Computed values

With r2SCAN+rVV10, we obtain for Hf3Te2Se4 (space group P31m) a cell volume per atom of 27.4 Å³ per atom.

With r2SCAN, we obtain for Hf3N6TaTi2 (space group #12) a G of 174 GPa and an E-modulus of 436 GPa.